Computed values

We ran PBE on W2MoSiGe5 (C2) and found that its energy of mixing ΔE_mix (reference states: W2MoSi6 and W2MoGe6, both in space group C222) is 18.24 meV per atom.
When W2MoSi3Ge3 (C2) is calculated with PBEsol, the energy of mixing ΔE_mix (reference states: W2MoSi6 and W2MoGe6, both in space group C222) is 33.40 meV per atom.
We ran PBE0 on W2MoSi4Ge2 (C2) (remark: doubtful: it includes the strain energy of another functional's geometry) and found that its energy of mixing ΔE_mix (reference states: W2MoSi6 and W2MoGe6, both in space group C222) is 26.55 meV per atom.